DFT results

MnCu2V2O8 (space group P-1) was studied in PBE+U, where its lattice constant a equals 5.342 Å, its lattice constant b equals 6.251 Å and its lattice constant c equals 6.480 Å.
Ge3C2 (space group Imm2) (P = 8 GPa) was studied in rev-vdW-DF2, where its lattice constant a equals 2.921 Å, its lattice constant b equals 2.929 Å, its lattice constant c equals 30.81 Å, its density equals 6.095 g/cm³, its mean distance to the nearest neighbour equals 2.048 Å and its shortest distance from C to its first shell of neighbours equals 1.685 Å.
Within PBE, MoRu (space group P-3m1) is found to have a lattice constant a of 2.764 Å, a lattice constant c of 9.002 Å, a density of 10.99 g/cm³, a mean distance to the nearest neighbour of 2.682 Å and a shortest distance from Ru to another atom of 2.682 Å.
Within LDA, Na2H2OS (space group Pm) is found to have a lattice constant a of 3.474 Å, a lattice constant b of 3.788 Å, a lattice constant c of 5.977 Å, a density of 2.054 g/cm³, a mean distance to the nearest neighbour of 1.544 Å and a β of the conventional cell of 99.16 °.
Ta4VC5 (space group R-3m) (biaxially strained by +2% in the (0001) plane) was studied in PBE, where its lattice constant a equals 3.199 Å, its lattice constant c equals 37.52 Å, its density equals 12.50 g/cm³, its mean distance to the nearest neighbour equals 2.219 Å, its shortest distance from V to its first shell of neighbours equals 2.178 Å and its longest distance from V to its first shell of neighbours equals 2.178 Å.
Within PBE+U, GdPt2Si (space group Pnma) is found to have a lattice constant a of 7.422 Å, a lattice constant b of 6.976 Å and a lattice constant c of 5.584 Å.
Cu2MnSn (space group Ama2) (+0.5% strain applied along the [100] axis) was studied in PBEsol (remark: not the ground state), where its lattice constant a equals 4.284 Å, its lattice constant b equals 9.441 Å, its lattice constant c equals 5.534 Å, its density equals 8.925 g/cm³, its mean distance to the nearest neighbour equals 2.597 Å and its shortest distance from Cu to its first shell of neighbours equals 2.547 Å.
Within PBE+D3(BJ), Ga8Se7S (space group Cm) is found to have a lattice constant a of 13.02 Å, a lattice constant b of 7.517 Å, a lattice constant c of 8.203 Å, a density of 4.901 g/cm³, a mean distance to the nearest neighbour of 2.444 Å and a β of the conventional cell of 105.3 °.
Within PBEsol, Fe2CoPtNi4 (space group Pmm2) (+4.5% strain applied along the [010] axis) is found to have a lattice constant a of 3.514 Å, a lattice constant b of 3.768 Å, a lattice constant c of 6.918 Å, a density of 10.88 g/cm³, a mean distance to the nearest neighbour of 2.435 Å and a shortest distance from Pt to its first shell of neighbours of 2.525 Å.
BeCl2 (space group P-3m1) (-0.8% uniaxial strain along [1-100]) was studied in PBE+D3(BJ), where its lattice constant a equals 3.216 Å, its density equals 2.558 g/cm³, its mean distance to the nearest neighbour equals 2.228 Å, its shortest distance from Cl to its first shell of neighbours equals 2.228 Å, its longest distance from Cl to its first shell of neighbours equals 2.256 Å and its mean transverse strain equals 0.225 %. Experiment gives unstrained BeCl2 (orthorhombic, Ibam) a density of 1.9 g/cm³.
ditantalum pentoxide (space group Pmmn) (-1.5% strain applied along the [001] axis) was studied in PBE, where its lattice constant a equals 3.877 Å, its lattice constant b equals 13.15 Å, its lattice constant c equals 3.847 Å, its density equals 7.483 g/cm³, its mean distance to the nearest neighbour equals 1.944 Å and its shortest distance from Ta to its first shell of neighbours equals 1.916 Å. Measurements on unstrained Ta2O5 (rhombic) find a density of 8.2 g/cm³.
WMoSi4 (space group C2/m) (-2% strain applied along the [100] axis) was studied in PBEsol, where its lattice constant a equals 8.288 Å, its lattice constant b equals 3.214 Å, its lattice constant c equals 6.396 Å, its density equals 8.226 g/cm³, its mean distance to the nearest neighbour equals 2.559 Å and its shortest distance from W to its first shell of neighbours equals 2.576 Å.
Within PBEsol, hafnium zirconate (space group Pc) is found to have a lattice constant a of 5.056 Å, a lattice constant b of 5.034 Å, a lattice constant c of 5.240 Å, a density of 8.310 g/cm³, a mean distance to the nearest neighbour of 2.063 Å and a β of the conventional cell of 90.16 °.
Sm2CoSn3 (space group P6/mmm) was studied in PBE, where its lattice constant a equals 9.146 Å and its lattice constant c equals 4.168 Å.
GaAl6As5Sb2 (space group R3m) was studied in PBEsol, where its lattice constant a equals 4.114 Å, its lattice constant c equals 70.62 Å, its density equals 4.089 g/cm³ and its mean distance to the nearest neighbour equals 2.486 Å.
Within PBE, a two-dimensional structure of HfSnSe2Te2 is found to have a lattice constant a of 3.870 Å, a lattice constant b of 7.019 Å, a mean distance to the nearest neighbour of 2.759 Å and a height between the outermost atoms of 3.425 Å.
Within r²SCAN, TaGeSi (space group Fdd2) is found to have a lattice constant a of 4.866 Å, a lattice constant b of 8.696 Å, a lattice constant c of 8.736 Å, a density of 10.12 g/cm³, a mean distance to the nearest neighbour of 2.566 Å and a shortest distance from Si to its first shell of neighbours of 2.533 Å.
Within LDA, CdHg2Te3 (space group C222) is found to have a lattice constant a of 6.446 Å, a lattice constant b of 19.33 Å, a lattice constant c of 6.444 Å, a density of 7.416 g/cm³ and a mean distance to the nearest neighbour of 2.787 Å.
Within PBE, PtNi3Ge2Si2 (space group Pm) (-0.75% biaxial strain in the (001) plane) is found to have a lattice constant a of 5.382 Å, a lattice constant b of 3.446 Å, a lattice constant c of 5.904 Å, a density of 8.683 g/cm³, a mean distance to the nearest neighbour of 2.349 Å and a shortest distance from Pt to its first shell of neighbours of 2.371 Å.
HfWC2 (space group R-3m) (+2% strain applied along the [1-100] axis) was studied in PBE, where its lattice constant a equals 3.219 Å, its lattice constant c equals 15.52 Å, its density equals 13.99 g/cm³, its mean distance to the nearest neighbour equals 2.230 Å, its shortest distance from C to its first shell of neighbours equals 2.211 Å and its longest distance from C to its first shell of neighbours equals 2.306 Å.
SnGeSb4Te8 (space group C2/m) was studied in rev-vdW-DF2, where its lattice constant a equals 27.52 Å, its lattice constant b equals 4.329 Å, its lattice constant c equals 7.518 Å, its density equals 6.327 g/cm³, its mean distance to the nearest neighbour equals 3.031 Å and its β of the conventional cell equals 95.38 °.
Within r²SCAN, γ-CuTi-type ZrAg is found to have a lattice constant a of 3.481 Å, a lattice constant c of 6.603 Å, a density of 8.264 g/cm³, a mean distance to the nearest neighbour of 2.908 Å, a shortest distance from Zr to its first shell of neighbours of 2.939 Å and a longest distance from Zr to its first shell of neighbours of 3.507 Å. Measurements on ZrAg (P4/nmm) find a = 3.471, c = 6.603 Å (B11).
Within PBEsol, SnSiO4 (space group P2_1) is found to have a lattice constant a of 5.250 Å, a lattice constant b of 8.873 Å, a lattice constant c of 5.291 Å, a density of 3.250 g/cm³, a mean distance to the nearest neighbour of 1.683 Å and a β of the conventional cell of 119.1 °.
Within PBE, wurtzite tin monocarbide is found to have a lattice constant a of 3.591 Å, a lattice constant c of 5.880 Å, a density of 6.611 g/cm³, a mean distance to the nearest neighbour of 2.199 Å, a shortest distance from C to its first shell of neighbours of 2.199 Å and a longest distance from C to its first shell of neighbours of 2.209 Å.